First-principles data

According to r2SCAN, the La-Ni-Zn compound La5Ni2Zn [No. 140] has a partial DOS of La 5d states at EF per eV and La atom of 1.01, a partial DOS of La 4f states at EF per eV and La atom of 0.11, a partial DOS of Ni 3d states at EF per eV and Ni atom of 0.31 and a partial DOS of Zn 3d states at EF per eV and Zn atom of 0.011. At the r2SCAN level, strontium nickel iridium arsenide (Sr3Ni4Ir2As6) [No. 71] shows a partial DOS of Sr 4d states at EF per eV and Sr atom of 0.39, a partial DOS of Ni 3d states at EF per eV and Ni atom of 0.53, a partial DOS of Ir 5d states at EF per eV and Ir atom of 0.67, a partial DOS of As 4s states at EF per eV and As atom of 0.025 and a partial DOS of As 4p states at EF per eV and As atom of 0.34. According to r2SCAN, scandium ruthenium silicide (Sc5Ru6Si) [No. 71] has a partial DOS of Sc 3d states at EF per eV and Sc atom of 0.23, a partial DOS of Ru 4d states at EF per eV and Ru atom of 0.64 and a partial DOS of Si 3p states at EF per eV and Si atom of 0.20. At the r2SCAN level, lanthanum tantalum sulfide (La2TaS6) [No. 14] shows a partial DOS of La 5d states at EF per eV and La atom of 0.054, a partial DOS of La 4f states at EF per eV and La atom of 0.042, a partial DOS of Ta 5d states at EF per eV and Ta atom of 0.079 and a partial DOS of S 3p states at EF per eV and S atom of 0.65.